Simulation summary

Within DFT (LDA), the (010) surface of ZrTi$_{2}$GeO$_{8}$ in Cmm2 (9.9 Å thick) (remark: doubtful: it includes the strain energy of another functional's geometry) is found to have a surface energy of 1.17 J/m2.
The (100) surface of RhCuSe$_{4}$ in P2/m (19.2 Å thick) was studied in TM (remark: doubtful: it includes the strain energy of another functional's geometry), where its surface energy equals 0.53 J/m2.
The (001) surface of KCuS in Pnma (15.5 Å thick) was studied in HISS (remark: doubtful: it includes the strain energy of another functional's geometry), where its surface energy equals 0.37 J/m2.
Within DFT (r2SCAN), the (010) surface of Zn$_{4}$SSe$_{3}$ in Cm (3.9 Å thick) is found to have a surface energy of 0.36 J/m2.
The (100) surface of Cs$_{2}$CdGeTe$_{4}$ in I$\bar{4}$2m (18.0 Å thick) was studied in PET-MAD-S 1.6 (machine-learned potential), where its surface energy equals 0.19 J/m2.
Within DFT (LDA), the (001) surface of CrIr$_{4}$ in I4/m (9.4 Å thick) (remark: doubtful: it includes the strain energy of another functional's geometry) is found to have a surface energy of 4.00 J/m2.
The (110) surface of Ba3Mg4La in P4/mmm (11.7 Å film) was studied in PET-OMAD-S (machine-learned potential), where its surface energy equals 0.36 J/m2.
The (010) surface of Sc$_{6}$PtSe$_{5}$ in C2/m (17.2 Å thick) was studied in DFT (r2SCAN), where its surface energy equals 0.87 J/m2.
The (100) surface of Ga$_{3}$NPSb in Imm2 (7.3 Å thick) was studied in r2SCAN+D3(BJ)-ATM, where its surface energy equals 0.59 J/m2.
The (110) surface of Ra2LuMoO6 in Fm-3m (11.8 Å film) was studied in PET-MAD-S 1.6 (machine-learned potential), where its surface energy equals 1.28 J/m2.
Within DFT (r2SCAN), the (010) surface of RbHg2InTe4 in I222 (8.8 Å film) is found to have a surface energy of 0.11 J/m2.
Within r2SCAN+D3(BJ)-ATM, the (101) surface of YSeF in P4/nmm (10.1 Å film) is found to have a surface energy of 1.02 J/m2.
Within SevenNet-l3i5 (machine-learned potential), the (11$\bar{2}$0) surface of Al$_{5}$P$_{2}$As$_{2}$Sb in R3m (4.0 Å thick) is found to have a surface energy of 0.56 J/m2.
Within hybrid DFT (HSE06), the (010) surface of VW2GeSi5 in Fmm2 (13.6 Å film) (remark: doubtful: it includes the strain energy of another functional's geometry) is found to have a surface energy of 2.67 J/m2.
Within HSEsol+SOC, the (11$\bar{2}$0) surface of Sc$_{3}$Sb$_{2}$S in P$\bar{3}$m1 (7.8 Å thick) (remark: doubtful: it includes the strain energy of another functional's geometry) is found to have a surface energy of 1.08 J/m2.
Within rev-vdW-DF2, the (10$\bar{1}$1) surface of La$_{4}$ZnAl$_{2}$ in R$\bar{3}$m (8.9 Å thick) (remark: doubtful: it includes the strain energy of another functional's geometry) is found to have a surface energy of 1.05 J/m2.
Within DFT (PBEsol), the (100) surface of RaI$_{4}$ in P$\bar{1}$ (17.4 Å thick) is found to have a surface energy of 0.17 J/m2.
The (110) surface of CuAl$_{8}$ in I4/mmm (11.9 Å thick) was studied in DFT (LDA) (remark: doubtful: it includes the strain energy of another functional's geometry), where its surface energy equals 1.11 J/m2.
Within PET-MAD-S 1.6 (machine-learned potential), the (101) surface of HfTaGe in P4/nmm (10.2 Å thick) is found to have a surface energy of 2.78 J/m2.
Within PET-OMat-S (machine-learned potential), the (100) surface of FePd$_{6}$Zn$_{5}$ in C2/m (19.6 Å thick) is found to have a surface energy of 1.07 J/m2.
The (11$\bar{2}$0) surface of Co$_{4}$Pt$_{2}$Cu in R$\bar{3}$m (5.2 Å thick) was studied in EAM (force field), where its surface energy equals 2.41 J/m2.
The (101) surface of Nb4GaGe in P4/mcc (4.0 Å film) was studied in r2SCAN+SOC (remark: doubtful: it includes the strain energy of another functional's geometry), where its surface energy equals 2.04 J/m2.
The (10$\bar{1}$0) surface of cesium dibromoiodide in R$\bar{3}$m (14.8 Å thick) was studied in DFT (LDA) (remark: doubtful: it includes the strain energy of another functional's geometry), where its surface energy equals 0.15 J/m2.
Within vdW-DF-cx, the (100) surface of MoRu in C2 (10.5 Å thick) (remark: doubtful: it includes the strain energy of another functional's geometry) is found to have a surface energy of 3.35 J/m2.
The (110) surface of PdTl$_{2}$Cl$_{6}$ in Fm$\bar{3}$m (13.7 Å thick) was studied in MACE-MPA-0 (machine-learned potential), where its surface energy equals 0.07 J/m2.
Within hybrid DFT (HSE06), the (110) surface of RuNi2Cu2Al5 in P4/mmm (8.4 Å film) (remark: doubtful: it includes the strain energy of another functional's geometry) is found to have a surface energy of 1.63 J/m2.
The (100) surface of BaLaNiRuO$_{6}$ in I$\bar{4}$ (5.5 Å thick) was studied in r2SCAN+rVV10 (remark: doubtful: the run may have ended in a false, metastable or unconverged electronic or spin state), where its surface energy equals 1.47 J/m2.
The (100) surface of BaAgCuSb$_{2}$ in P4/nmm (4.7 Å thick) was studied in HISS (remark: doubtful: it includes the strain energy of another functional's geometry), where its surface energy equals 0.64 J/m2.
Within DFT (PBEsol), the (010) surface of Mg$_{2}$CdZnO$_{4}$ in Cm (6.7 Å thick) is found to have a surface energy of 1.10 J/m2.
The (100) surface of SrRh$_{2}$Sn$_{2}$ in P4/nmm (9.0 Å thick) was studied in optPBE-vdW (remark: doubtful: it includes the strain energy of another functional's geometry), where its surface energy equals 0.98 J/m2.
Within optB88-vdW, the (110) surface of HfZr2TiN4 in P4mm (9.0 Å film) (remark: doubtful: it includes the strain energy of another functional's geometry) is found to have a surface energy of 1.75 J/m2.
The (110) surface of TaMn in Pm$\bar{3}$m (12.8 Å thick) was studied in MACE-MPA-0 (machine-learned potential), where its surface energy equals 2.51 J/m2.